Calculated properties

Crystal, Space group, System, Method, Remark, Result
aragonite-type SrCO3, -, "(001) slab, SrO termination above 2 O, from the bulk band edges", r²SCAN, -, EA -0.21 eV
zinc-blende ZnSe, F-43m, In on Zn's site next to Li on Zn's site, HSE06, -, association energy for Fermi energy at the valence band edge (positive means attraction) 0.41 eV; association energy for Fermi energy at mid-gap (positive means attraction) 0.41 eV; association energy for Fermi energy at the conduction band edge (positive means attraction) 0.41 eV; association energy for neutral defects (positive means attraction) 2.82 eV
rock-salt MgSe, -, "(210) slab, half a layer of MgSe termination above MgSe, from the bulk band edges", r²SCAN, -, ionisation energy 5.49 eV
epsilon-Bi2O3, Pccn, Sn on Bi's site, r²SCAN with HSE06 band edges, -, no-phonon line energy for electron trapping by the defect in charge state 0 1.66 eV; relaxation energy for electron capture in charge state 0 1.08 eV; mean energy of the phonons coupled to electron capture by a center of charge 0 40 meV; Huang–Rhys factor (lower bound) for electron capture in the 0 charge state 26.9; classical electron capture barrier for charge state 0 0.08 eV
NdCuS2, P21/c, "F-for-S substitution (F(S)), at (0.09, 0.73, 0.5), Wyckoff 4e, for the growth condition that minimizes the defect's E_f", r²SCAN with HSE06 band edges, -, defect formation energy of the +1 charge state for EF at the valence band edge 0.38 eV; defect formation energy of the 0 charge state for EF at the valence band edge 2.42 eV
W3Mo, Immm, "(101) surface, ending in W over Mo", r²SCAN, -, WF 3.92 eV
AgCdAlTe3, Cm, "Li-for-Cd substitution (Li(Cd)), at the chemical potential limit most favorable to the defect", r²SCAN+rVV10 with HSE06 band edges, further charges may be stable, defect formation energy E^f for a mid-gap Fermi level -0.12 eV
CaMg2Bi2, P-3m1, Al-for-Mg substitution (Al(Mg)), r²SCAN+rVV10 with HSE06 band edges, -, (+1/0) donor level above the valence band 0.91 eV; (+1/0) donor level below the conduction band 0.20 eV; (0/-1) acceptor level above the valence band 0.94 eV; (0/-1) acceptor level below the conduction band 0.18 eV
full-Heusler Co2FeAl, -, Sn in dilute solid solution, r²SCAN, it replaces Al, ΔH_soln (at solute saturation) 0.38 eV; volume difference relative to the pure host 7.9 Å³ per solute atom
ordered InAs0.875P0.125, F-43m, -, r²SCAN+rVV10, -, volume 27.8 Å^3/atom
CoAs2, P21/c, "As vacancy, site 4e at 0.16 0.13 0.83", r²SCAN with HSE06 band edges, further charges may be stable, (0/-1) acceptor level above the valence band 0.01 eV; (0/-1) acceptor level below the conduction band 0.27 eV
Zn2Te3O8, C2/c, "Sm-for-Te substitution (Sm(Te)), Wyckoff position 8f (0.14, 0.2, 0.05), at the chemical potential limit most favorable to the defect", r²SCAN with HSE06 band edges, further charges may be stable, defect formation energy of the +1 charge state for EF at the valence band edge 1.88 eV; defect formation energy of the 0 charge state for EF at the valence band edge 3.12 eV; defect formation energy of the -1 charge state for EF at the valence band edge 4.49 eV